Simulation summary

amorphous In-Ga-Zn oxide (In:Ga:Zn = 5:1:6), Zn atom (neighbours O at 1.94, 1.98 and 2.03 Å; H at 1.64 Å; nearest metal Zn at 2.87 Å; 1.64 Å from the defect) at an O vacancy holding one H (charge +1; as H on metal; the missing O was bonded to 1 In and 2 Zn; nearest metals Zn at 1.9 Å, Zn at 2.0 Å, In at 2.3 Å, Zn at 2.8 Å and Zn at 3.1 Å) by r²SCAN ΔSCF (remark: not checked against measurements; a learned potential made the glass; includes a lasting rearrangement of the glass; without the cell's charged background, about 0.2 eV higher per unit of positive charge) => zinc 2p core-level binding energy minus its mean value in the film without defects 0.19 eV
amorphous Ga-Zn oxide (Ga:Zn = 1:2), Zn atom (neighbours O at 1.89, 1.95, 1.95 and 2.02 Å; nearest metal Zn at 2.75 Å), defect-free, quenched sample 7 by r²SCAN ΔSCF (remark: not checked against measurements; a learned potential made the glass) => zinc 2p core-level binding energy minus its mean value in the film without defects 0.18 eV
amorphous GaZnO_x (Ga/Zn = 1/1), Zn atom (neighbours O at 1.95, 1.99, 2.00 and 2.24 Å; nearest metal Zn at 2.76 Å; 3.96 Å from the defect) at an O vacancy (charge +2; the missing O was bonded to 2 Ga and 2 Zn; nearest metals Ga at 1.9 Å, Zn at 2.2 Å, Zn at 2.3 Å, Ga at 3.3 Å and Zn at 3.6 Å) by r²SCAN ΔSCF (remark: not checked against measurements; a learned potential made the glass; includes a lasting rearrangement of the glass; without the cell's charged background, about 0.2 eV higher per unit of positive charge) => zinc 2p core-level binding energy minus its mean value in the film without defects 0.83 eV
a-InGaZnO (In:Ga:Zn = 1:3:6), Zn atom (neighbours O at 1.96, 1.98 and 2.05 Å; H at 1.58 Å; nearest metal Zn at 2.87 Å; 1.58 Å from the defect) at interstitial H (charge -1; as H on metal; nearest metals Zn at 1.6 Å, In at 2.2 Å, Zn at 2.6 Å, Ga at 2.7 Å and Ga at 3.1 Å) by r²SCAN ΔSCF (remark: not checked against measurements; a learned potential made the glass; usually not the lowest form at this charge; includes a lasting rearrangement of the glass; without the cell's charged background, about 0.2 eV higher per unit of positive charge) => zinc 2p core-level binding energy minus its mean value in the film without defects 0.05 eV
amorphous InZnO_x (In/Zn = 1/1), nearest metal to an H on metal at an O vacancy holding two H (charge 0) by LAK ΔSCF on r²SCAN geometries (remark: not checked against measurements; a learned potential made the glass; some sites aren't minima in HSE06; some sites include a lasting rearrangement of the glass) => Zn 2p core-level shift (CLS) from the mean Zn 2p BE of the defect-free film, maximum across the 5 sites that are Zn 0.34 eV, Zn 2p XPS BE shift variability between sites where the probed atom is Zn (1 SD, n = 5) 0.25 eV
a-InGaZnO (In:Ga:Zn = 1:4:1), Zn atom (neighbours O at 1.88, 1.97, 2.01 and 2.09 Å; nearest metal Zn at 2.83 Å), quenched, defect-free, sample ID 4 by LAK ΔSCF on r²SCAN geometries (remark: not checked against measurements; a learned potential made the glass) => zinc 2p core-level binding energy minus its mean value in the film without defects -0.10 eV
amorphous InZnO_x (In/Zn = 1/2), Zn atom (neighbours O at 1.89, 2.01, 2.02 and 2.03 Å; nearest metal Zn at 2.72 Å; 2.65 Å from the defect) at an O vacancy (charge +2; the missing O was bonded to 1 In and 3 Zn; nearest metals Zn at 1.9 Å, Zn at 2.3 Å, In at 2.3 Å, Zn at 2.6 Å and Zn at 2.9 Å) by HSE06 ΔSCF on r²SCAN geometries (remark: not checked against measurements; a learned potential made the glass; without the cell's charged background, about 0.2 eV higher per unit of positive charge) => zinc 2p core-level binding energy minus its mean value in the film without defects 0.12 eV
amorphous InZnO_x (In/Zn = 5/1), Zn atom (neighbours O at 1.95, 2.05, 2.05 and 2.19 Å; H at 1.89 Å; nearest metal In at 3.06 Å; 1.89 Å from the defect) at an O vacancy holding one H (charge +1; as H on metal; the missing O was bonded to 3 In and 1 Zn; nearest metals In at 1.8 Å, In at 2.0 Å, Zn at 2.2 Å, In at 2.4 Å and In at 3.4 Å) by HSE06 ΔSCF on r²SCAN geometries (remark: not checked against measurements; a learned potential made the glass; includes a lasting rearrangement of the glass; without the cell's charged background, about 0.2 eV higher per unit of positive charge) => zinc 2p core-level binding energy minus its mean value in the film without defects 0.50 eV
amorphous GaZnO_x (Ga/Zn = 1/5), Zn atom (neighbours O at 1.90, 1.92, 2.00 and 2.19 Å; nearest metal Ga at 3.06 Å; 2.63 Å from the defect) at interstitial H (charge +1; as a hydroxyl; nearest metals Zn at 2.4 Å, Ga at 2.5 Å, Zn at 2.6 Å, Ga at 2.6 Å and Zn at 2.8 Å) by LAK ΔSCF on r²SCAN geometries (remark: not checked against measurements; a learned potential made the glass; without the cell's charged background, about 0.2 eV higher per unit of positive charge) => zinc 2p core-level binding energy minus its mean value in the film without defects 0.48 eV
a-InGaZnO (In:Ga:Zn = 1:1:2), Zn atom (neighbours O at 1.99, 1.99 and 2.02 Å; H at 1.66 Å; nearest metal Zn at 2.66 Å; 1.66 Å from the defect) at an O vacancy holding one H (charge -1; as H on metal; the missing O was bonded to 2 Ga and 1 Zn; nearest metals Ga at 1.5 Å, Ga at 1.7 Å, Zn at 2.1 Å, Zn at 3.2 Å and Zn at 3.4 Å) by HSE06 ΔSCF on r²SCAN geometries (remark: not checked against measurements; a learned potential made the glass; metals trap two of the electrons, and in HSE06 such forms are almost never as stable as charge +1; without the cell's charged background, about 0.2 eV higher per unit of positive charge) => zinc 2p core-level binding energy minus its mean value in the film without defects 0.10 eV
amorphous GaZnO_x (Ga/Zn = 5/1), Zn atom (with a share of the trapped electrons; neighbours O at 1.95, 2.08 and 2.39 Å; nearest metal Ga at 2.36 Å; 2.25 Å from the defect) at interstitial H (charge -1; as a hydroxyl; nearest metals Zn at 2.2 Å, Ga at 2.6 Å, Ga at 2.7 Å, Ga at 2.8 Å and Ga at 2.9 Å) by r²SCAN ΔSCF (remark: not checked against measurements; a learned potential made the glass; metals trap two of the electrons; includes a lasting rearrangement of the glass; without the cell's charged background, about 0.2 eV higher per unit of positive charge) => zinc 2p core-level binding energy minus its mean value in the film without defects 0.27 eV
amorphous InZnO_x (In/Zn = 1/5), Zn atom (with a share of the trapped electrons; neighbours O at 1.97, 2.00 and 2.07 Å; nearest metal Zn at 2.51 Å; 1.81 Å from the defect) at an O vacancy (charge 0; the missing O was bonded to 4 Zn; nearest metals Zn at 1.6 Å, Zn at 1.8 Å, Zn at 1.8 Å, Zn at 2.2 Å and Zn at 2.7 Å) by LAK ΔSCF on r²SCAN geometries (remark: not checked against measurements; a learned potential made the glass; it may ionize in a larger cell) => zinc 2p core-level binding energy minus its mean value in the film without defects -0.16 eV
amorphous GaZnO_x (Ga/Zn = 2/1), Zn atom (neighbours O at 1.92, 1.96, 1.98 and 2.11 Å; nearest metal Ga at 2.69 Å; 3.39 Å from the defect) at interstitial H (charge +1; as a hydroxyl; nearest metals Ga at 2.5 Å, Zn at 2.6 Å, Ga at 3.2 Å, Zn at 3.3 Å and Ga at 3.3 Å) by r²SCAN ΔSCF (remark: not checked against measurements; a learned potential made the glass; includes a lasting rearrangement of the glass; without the cell's charged background, about 0.2 eV higher per unit of positive charge) => zinc 2p core-level binding energy minus its mean value in the film without defects 0.08 eV
amorphous Al2O3 film on amorphous In3GaZn2O8, Zn atom (bonded to 3 O at 1.84 to 2.02 Å; 3.5 Å from the defect's centre; 0.3 Å into the amorphous In3GaZn2O8 from the interface) at an In vacancy with added 2 H (charge -1; 2.0 Å into the amorphous In3GaZn2O8 from the interface) in a stack by HSE06 ΔSCF (remark: atoms' shifts narrowly missed their lab check; one small model of the interface) => ΔEB(Zn 2p) referenced to the average line position inside the a-In3GaZn2O8 layer without the defect 0.11 eV
InGaZnO4 in the amorphous phase, Zn atom (neighbours O at 2.08, 2.13, 2.15 and 2.15 Å; H at 1.58 Å; nearest metal Zn at 2.73 Å; 1.58 Å from the defect) at an O vacancy with one H 2.7 Å away (charge -1; as H on metal; the missing O was bonded to 1 In and 3 Zn; the metals nearest to the vacant site are In at 1.4 Å, Zn at 2.2 Å, Zn at 2.4 Å, Zn at 3.0 Å and In at 3.2 Å) by HSE06 ΔSCF on r²SCAN geometries (remark: not checked against measurements; a learned potential made the glass; metals trap two of the electrons, and in HSE06 such forms are almost never as stable as charge +1; includes a lasting rearrangement of the glass; without the cell's charged background, about 0.2 eV higher per unit of positive charge) => zinc 2p core-level binding energy minus its mean value in the film without defects 0.12 eV
a-InGaZnO (In:Ga:Zn = 2:1:2), Zn atom (neighbours O at 1.94, 1.98, 2.04 and 2.18 Å; nearest metal In at 3.04 Å; 2.11 Å from the defect) at an O vacancy (charge +2; the missing O was bonded to 2 In, 1 Ga and 1 Zn; nearest metals Ga at 1.6 Å, Zn at 2.1 Å, In at 2.6 Å, In at 2.8 Å and Zn at 3.4 Å) by HSE06 ΔSCF on r²SCAN geometries (remark: not checked against measurements; a learned potential made the glass; without the cell's charged background, about 0.2 eV higher per unit of positive charge) => zinc 2p core-level binding energy minus its mean value in the film without defects 0.46 eV
amorphous Al2O3 on amorphous InGaZnO4, Zn atom (bonded to 4 O at 1.95 to 2.17 Å and 1 F at 2.11 Å; bonded to the added F; 4.0 Å into the amorphous InGaZnO4 from the interface) at Sn on Ga's site with added F (charge 0; 2.8 Å into the amorphous InGaZnO4 from the interface) in a stack by PBEsol ΔSCF on HSE06 geometries (remark: atoms' shifts narrowly missed their lab check; one small model of the interface; includes a wider rearrangement of the stack) => ΔEB(Zn 2p) referenced to the average line position inside the a-InGaZnO4 layer without the defect -0.31 eV, Zn 2p initial-state shift with respect to the average binding energy in the interior of the amorphous InGaZnO4 without the defect -0.49 eV, Zn 2p final-state shift, referenced to the mean peak position in the interior of the pristine amorphous InGaZnO4 0.18 eV
amorphous In-Zn oxide (In:Zn = 1:3), Zn atom (with a share of the trapped electrons; neighbours O at 1.97, 2.19 and 2.20 Å; nearest metal Zn at 2.45 Å; 2.84 Å from the defect) at interstitial H (charge -1; as a hydroxyl; nearest metals Zn at 2.5 Å, Zn at 2.6 Å, Zn at 2.7 Å, Zn at 2.7 Å and Zn at 2.8 Å) by LAK ΔSCF on r²SCAN geometries (remark: not checked against measurements; a learned potential made the glass; it may ionize in a larger cell; metals trap two of the electrons, and in HSE06 such forms are almost never as stable as charge +1; includes a lasting rearrangement of the glass; without the cell's charged background, about 0.2 eV higher per unit of positive charge) => zinc 2p core-level binding energy minus its mean value in the film without defects 0.38 eV
a-InGaZnO (In:Ga:Zn = 2:1:3), Zn atom (neighbours O at 1.90, 1.93, 1.98 and 2.43 Å; nearest metal Zn at 2.82 Å; 3.81 Å from the defect) at an O vacancy (charge +2; the missing O was bonded to 2 Ga and 1 Zn; nearest metals Ga at 1.4 Å, Zn at 2.2 Å, Ga at 2.5 Å, Zn at 2.7 Å and Zn at 2.8 Å) by r²SCAN ΔSCF (remark: not checked against measurements; a learned potential made the glass; includes a lasting rearrangement of the glass; without the cell's charged background, about 0.2 eV higher per unit of positive charge) => zinc 2p core-level binding energy minus its mean value in the film without defects 0.50 eV
a-InGaZnO (In:Ga:Zn = 1:2:1), metal with a share of the trapped electrons at interstitial H (charge -1; with two electrons trapped on metals) by HSE06 ΔSCF on r²SCAN geometries (remark: not checked against measurements; a learned potential made the glass; without the cell's charged background, about 0.2 eV higher per unit of positive charge; some sites may ionize in a larger cell; some sites include a lasting rearrangement of the glass; most sites are probably less stable than at charge +1) => avg. ΔBE(Zn 2p) (10 Zn sites, vs. mean Zn BE of the defect-free film) -0.29 eV, min. ΔBE(Zn 2p) (10 Zn sites, vs. mean Zn BE of the defect-free film) -0.72 eV, Zn 2p core-level shift (CLS) from the mean Zn 2p BE of the defect-free film, maximum across the 10 sites that are Zn 0.15 eV
amorphous Al2O3 on amorphous InGaZn4O7, Zn atom (bonded to 2 O at 1.96 to 2.09 Å and 1 Ga at 2.38 Å; 1.7 Å from the defect's centre; 0.1 Å into the amorphous Al2O3 from the interface) at an O vacancy (charge 0; 1.0 Å into the amorphous InGaZn4O7 from the interface) in a stack by PBEsol ΔSCF on HSE06 geometries (remark: atoms' shifts narrowly missed their lab check; one small model of the interface; includes a wider rearrangement of the stack; atoms move off their sites; includes this model's interface dipole) => ΔEB(Zn 2p) referenced to the average line position inside the a-InGaZn4O7 layer without the defect 0.50 eV, Zn 2p initial-state shift with respect to the average binding energy in the interior of the amorphous InGaZn4O7 without the defect 0.80 eV, Zn 2p final-state shift, referenced to the mean peak position in the interior of the pristine amorphous InGaZn4O7 -0.30 eV
zinc(II) selenide, Sn substitutional on Zn, charge +2, atom: Zn with 4 Se at 2.42 to 2.55 Å, 4.1 Å from the defect by PBEsol ΔSCF on r²SCAN geometries (remark: such values missed their lab check, which had only other elements) => binding-energy shift of the Zn 2p photoemission peak from its position in the defect-free material 0.69 eV
a-InGaZnO (In:Ga:Zn = 3:1:1), Zn atom (neighbours O at 1.93, 1.94 and 2.01 Å; H at 1.68 Å; nearest metal Zn at 3.03 Å; 1.68 Å from the defect) at an O vacancy holding one H (charge +1; as H on metal; the missing O was bonded to 2 In and 2 Zn; nearest metals Zn at 1.9 Å, Zn at 1.9 Å, In at 2.1 Å, In at 2.5 Å and Zn at 3.7 Å) by LAK ΔSCF on r²SCAN geometries (remark: not checked against measurements; a learned potential made the glass; without the cell's charged background, about 0.2 eV higher per unit of positive charge) => zinc 2p core-level binding energy minus its mean value in the film without defects 0.10 eV
a-InGaZnO (In:Ga:Zn = 2:1:1), Zn atom (neighbours O at 1.90, 1.92, 2.04 and 2.20 Å; nearest metal Zn at 2.90 Å; 3.39 Å from the defect) at an O vacancy (charge +2; the missing O was bonded to 1 In, 2 Ga and 1 Zn; nearest metals Ga at 2.1 Å, Ga at 2.3 Å, In at 2.7 Å, Ga at 3.0 Å and Zn at 3.0 Å) by r²SCAN ΔSCF (remark: not checked against measurements; a learned potential made the glass; includes a lasting rearrangement of the glass; without the cell's charged background, about 0.2 eV higher per unit of positive charge) => zinc 2p core-level binding energy minus its mean value in the film without defects 0.39 eV